Computed values

Q: What does r2SCAN+rVV10 give for a free-standing (100) film of 6 cation layers cut from polar orthorhombic (Pca21) ZrO2 (polar axis c, with 2 NH3 taken up on each face per 26 Å² cell) (remark: not checked against measurements)?
A: The surface excess stress parallel to the cell edge of length 5.06 Å (positive values indicate tension) is -0.21 N/m, the surface stress in the in-plane direction orthogonal to the 5.06 Å edge of the surface cell (positive values tensile) is -1.31 N/m and the abs. shear surface stress (along the 5.06 Å cell axis) is 2.59 N/m.

Q: What does r2SCAN+rVV10//rev-vdW-DF2 give for CH3CH* dissociation to CH3* + CH* on Mo3Si(110)-Si (remark: not checked against measurements)?
A: The reaction energy with each species adsorbed separately is 0.00 eV.

Task: estimate the LC-ωPBE-D3(BJ)/SMD//B3LYP-D4 result for aqueous Ge-O scission with the HF/H3O⁺ pair as the etchant (Ge(OH)2F-OGe(OH)3 cluster for GeO2) (associative mechanism, 3 additional explicit waters, preformed etchant complex at 1 mol/L) (remark: this method missed its lab check; no saddle was found, so a constrained structure stands in for it).
Answer: G_rel of the 3rd TS (Ge-O bond-breaking step, T = 25 °C, zero at isolated reactants) 28.8 kJ/mol

Task: estimate the PBEsol on r2SCAN geometries result for solute Mo atoms in hafnium nitride (HfN) (Fm-3m) (rich conditions defined by equilibrium with the elemental solids or by vacancy formation energies falling to zero, other intermetallic or compound phases disregarded) (remark: the same calculation in r2SCAN missed its lab check).
Answer: Q (V_Hf mechanism, equilibrium, Hf-rich, from the most stable site) 6.30 eV and N-rich equilibrium activation enthalpy of diffusion via V_Hf, with its most stable site as the zero of energy 4.40 eV